Calculated properties

We ran rVV10 on tetragonal ZnTi [P4/mmm] and found that its density of states within about 0.4 eV of the Fermi level is 1.022 states/eV per atom.
We ran hybrid DFT (HSE06) on a neutral Mo vacancy in TiMoAlN [P-3m1] (32-atom cell) and found that its density of states within about 0.4 eV of the Fermi level is 0.282 states/eV per atom.
We ran r2SCAN+SOC on the Nb_Ta defect in triclinic MoTaZr₂C₄ [P1] (sublattice concentration 1/4) (remark: doubtful: the cells may differ in a second way, such as a distortion that only some of them made, so their differences needn't come from the stated change) and found that its density of states within about 0.4 eV of the Fermi level is 0.321 states/eV per atom.
When hexagonal PtV₃Zr₂ [P6₃/mmc] is calculated with DFT (LDA), the density of states within about 0.4 eV of the Fermi level is 1.056 states/eV per atom.
We ran DFT-PBEsol on trigonal Ga₃NiRh₂Hf₃ [P31m] and found that its density of states within about 0.4 eV of the Fermi level is 0.501 states/eV per atom.
We ran hybrid DFT (HSE06) on the Ni_Zn⁰ defect in tetragonal ZnCu₆Ni [P4/mmm] (32-atom supercell) and found that its density of states within about 0.4 eV of the Fermi level is 0.239 states/eV per atom.
When trigonal W₃NbS₃Se₅ [P3m1] is calculated with optB88-vdW, the density of states within about 0.4 eV of the Fermi level is 0.257 states/eV per atom.
We ran MN15-L on the Bi_Cu defect in güggenite (Cu₂MgO₃) (with 25% bismuth) and found that its density of states within about 0.4 eV of the Fermi level is 0.341 states/eV per atom.